Calculated properties

Calculations on AlAsGaIn3Sb4 in No. 6 with DFT (PBEsol) yield a mixing enthalpy with respect to R3m In4AlAsSb4 and R3m Ga4AlAsSb4 of 12.27 meV per atom.